When ordered Zr0.25Ti0.75V2 (P3m1) is calculated with HSE (remark: doubtful: it relaxed to a cell whose proportions differ from the given one's by over 8%), the DOS within ~0.4 eV of E_F is 0.975 states/eV per atom.
When a neutral Sn vacancy in Sc3Ir2CoSn3 (P-62m) (27-atom cell) is calculated with r²SCAN, the DOS within ~0.4 eV of E_F is 0.478 states/eV per atom, the spin polarization near the Fermi level is -6.41 %, the total magnetic moment per cell is 1.694 μ_B and the maximum local spin moment is 0.828 μ_B.
We ran HSEsol on Mo2C (P-31m) and found that its DOS within ~0.4 eV of E_F is 0.500 states/eV per atom.
When La2Ni3AuAs4 (P-4m2) is calculated with rSCAN, the DOS within ~0.4 eV of E_F is 0.438 states/eV per atom.
We ran r²SCAN+SOC on Ba2Au3Cu (Fmmm) and found that its DOS within ~0.4 eV of E_F is 0.408 states/eV per atom.
We ran SG4 on Ca6Zn5Sn (Immm) and found that its DOS within ~0.4 eV of E_F is 0.559 states/eV per atom.
When lithium on the aluminum site in khatyrkite (Al2Cu) (25% Li) is calculated with LAK, the DOS within ~0.4 eV of E_F is 0.272 states/eV per atom.
We ran LDA on V4C2PS (P-6m2) and found that its DOS within ~0.4 eV of E_F is 0.617 states/eV per atom.